gaseous SnCl3(NC4H8)⁻, doublet, anion of: trichloro(pyrrolidino)tin
functional: ωB97X-D3(BJ)
highest Hirshfeld spin population on one Cl atom: 0.20
Hirshfeld spin population on the pyrrolidino ligand: 0.05

aqueous [B(C3H3O4)(OH)2(H2O)], tetrahedral, singlet, ligand bound by 1 carboxyl O, protonated at carboxyl O; ligand, in any protonation state: malonate
functional: ωB97M-V/SMD//B3LYP-D4 with 12 explicit outer waters
total intrinsic atomic orbital charge on the outer waters: 0.06 e

indium nitride InN, magnesium-for-indium substitution, N_defect = 1e20 cm^-3, charge state -1, free-carrier scattering omitted
functional: r2SCAN + T-matrix and Boltzmann transport
remark: this method missed its lab check on dopants that give free carriers; the defect's scattering is probably a little low
mean phonon-defect scattering rate (0.5 THz): 0.014 ns⁻¹
mean phonon-defect scattering rate (1 THz): 0.22 ns⁻¹
mean phonon-defect scattering rate (1.5 THz): 1.1 ns⁻¹
mean phonon-defect scattering rate (2 THz): 3.3 ns⁻¹
mean phonon-defect scattering rate (3 THz): 30 ns⁻¹
mean phonon-defect scattering rate (4 THz): 57 ns⁻¹

N vacancy with added 2 F near the interface of Si3N4 on Si(001), distance from interface 1 into the Si: 0.1 Å
functional: HSE06
remark: one site in one model
net spin moment (charge state +1): 0.00 μB